At the DFT-r2SCAN level, intermetallic V<sub>2</sub>Rh<sub>6</sub>Ir (space group C2/m) shows a width of hyperbolic range of 0.00 eV and a mean interband ε2 from 800 to 2500 nm of 100.
At the DFT-r2SCAN level, intermetallic YSc<sub>5</sub>Pt<sub>6</sub> (space group Cmmm) shows a width of hyperbolic range of 0.00 eV and a mean interband ε2 from 800 to 2500 nm of 10.
According to DFT-r2SCAN, La6ZnGe (space group I4/mmm) has a width of hyperbolic range of 0.00 eV and a mean interband ε2 from 800 to 2500 nm of 61.
At the DFT-r2SCAN level, intermetallic Ti<sub>2</sub>AgZn<sub>3</sub> (space group P4/mmm) shows a width of hyperbolic range of 0.00 eV and a mean interband ε2 from 800 to 2500 nm of 35.
At the DFT-r2SCAN level, intermetallic DyNiZn (space group P-62m) shows a width of hyperbolic range of 0.00 eV and a mean interband ε2 from 800 to 2500 nm of 45.
According to DFT-r2SCAN, intermetallic Y<sub>2</sub>ScAg<sub>6</sub> (space group C2/m) has a width of hyperbolic range of 0.00 eV and a mean interband ε2 from 800 to 2500 nm of 31.
At the DFT-r2SCAN level, Ca<sub>2</sub>Pd<sub>3</sub>GaGe<sub>4</sub> (calcium palladium gallium germanide) (space group P-4m2) shows a width of hyperbolic range of 0.00 eV and a mean interband ε2 from 800 to 2500 nm of 34.
At the DFT-r2SCAN level, intermetallic Hf<sub>2</sub>Ta<sub>2</sub>Rh (space group I4/mmm) shows a width of hyperbolic range of 0.00 eV and a mean interband ε2 from 800 to 2500 nm of 49.
At the r2SCAN+rVV10 level, Ag<sub>5</sub>PTe<sub>2</sub>Se<sub>4</sub> (space group Amm2) shows a width of hyperbolic range of 0.52 eV and a mean interband ε2 from 800 to 2500 nm of 2.9.
According to DFT-r2SCAN, intermetallic Ba<sub>4</sub>AgAu (space group P4/mmm) has a width of hyperbolic range of 0.00 eV and a mean interband ε2 from 800 to 2500 nm of 23.
According to DFT-r2SCAN, Ta<sub>12</sub>P<sub>7</sub> (tantalum phosphide) (space group P-6) has a width of hyperbolic range of 0.00 eV and a mean interband ε2 from 800 to 2500 nm of 54.
At the DFT-r2SCAN level, intermetallic Mg<sub>3</sub>In<sub>4</sub> (space group Cmmm) shows a width of hyperbolic range of 0.00 eV and a mean interband ε2 from 800 to 2500 nm of 51.
According to DFT-r2SCAN, intermetallic Hf<sub>2</sub>ZrNi<sub>2</sub> (space group P4/mbm) has a width of hyperbolic range of 0.00 eV and a mean interband ε2 from 800 to 2500 nm of 56.
At the DFT-r2SCAN level, Mg5Ga4Al (space group P4/mmm) shows a width of hyperbolic range of 0.03 eV and a mean interband ε2 from 800 to 2500 nm of 21.
At the DFT-r2SCAN level, intermetallic Ni<sub>3</sub>Ir<sub>2</sub>Ga<sub>3</sub> (space group Cmmm) shows a width of hyperbolic range of 0.00 eV and a mean interband ε2 from 800 to 2500 nm of 42.
According to DFT-r2SCAN, intermetallic YPtGa<sub>3</sub> (space group I4mm) has a width of hyperbolic range of 0.00 eV and a mean interband ε2 from 800 to 2500 nm of 36.
At the DFT-r2SCAN level, BiSc<sub>6</sub>S<sub>4</sub> (bismuth scandium sulfide) (space group Cmcm) shows a width of hyperbolic range of 0.00 eV and a mean interband ε2 from 800 to 2500 nm of 38.
At the DFT-r2SCAN level, Cu4ZnGe (space group Cmcm) shows a width of hyperbolic range of 0.00 eV and a mean interband ε2 from 800 to 2500 nm of 48.
According to DFT-r2SCAN, Cu2Zn2Ga (space group C2/m) has a width of hyperbolic range of 0.00 eV and a mean interband ε2 from 800 to 2500 nm of 32.
At the DFT-r2SCAN level, La<sub>3</sub>Ga<sub>2</sub>Si<sub>4</sub> (lanthanum gallium silicide) (space group C2/m) shows a width of hyperbolic range of 0.00 eV and a mean interband ε2 from 800 to 2500 nm of 32.
According to DFT-r2SCAN, AuSn<sub>4</sub>SeS<sub>2</sub> (space group P2/m) has a width of hyperbolic range of 0.00 eV and a mean interband ε2 from 800 to 2500 nm of 35.
At the DFT-r2SCAN level, intermetallic Sr<sub>2</sub>LaZn<sub>9</sub> (space group R-3m) shows a width of hyperbolic range of 0.00 eV and a mean interband ε2 from 800 to 2500 nm of 53.
At the DFT-r2SCAN level, Y<sub>4</sub>CNS<sub>2</sub> (space group P2/m) shows a width of hyperbolic range of 0.03 eV and a mean interband ε2 from 800 to 2500 nm of 0.31.
At the DFT-r2SCAN level, Sc<sub>2</sub>ZrN<sub>2</sub> (scandium zirconium nitride) (space group Immm) shows a width of hyperbolic range of 0.33 eV and a mean interband ε2 from 800 to 2500 nm of 15.